DFT results

Formula  Case  Functional  Remark  Incorporation energy per Ga dopant from β-Ga₂O₃, with monoclinic ZrO₂ as by-product [eV per Ga]  Unsigned change in vacuum-level step relative to the undoped film [eV]
free-standing ZrO₂ slab (parent phase: monoclinic P21/c, orientation: (1̄11), cation layers: 6)  bare, doped with 2 Ga for Zr and 1 O vacancy per 44 Å² cell, dopants in the middle layers  LDA on r²SCAN+rVV10 geometries  not checked against measurements  1.314  0.08